DFT results

PBEsol ΔSCF on r²SCAN+rVV10 geometries gives a surface Mg atom (bonded to 5 O; 2.2 Å below the adsorbate-free surface's top heavy atom) beside reacted SiMe3Cl (split into C3H9Si (on O) and Cl (on Mg)) on bare MgO(100) (coverage 0.71 per nm²) (remark: its lab check passed, but had no case like this; other products may be lower) a magnesium 2p3/2 core-electron binding energy shift (ΔCEBE) from the same level in the substrate of 0.49 eV.